r2SCAN+rVV10 gives a-Si-B-La-Y-O (cation ratio Si:B:La:Y = 56:20:14:10) (remark: a learned potential made the glass) a mass density ρm of 3.277 g/cc, a tensile modulus of 65.507 GPa, a ⟨CN_cation⟩ of 4.493, an average nearest-neighbor bond length of 1.884 Å and a formation energy per atom of -3.102 eV atom⁻¹.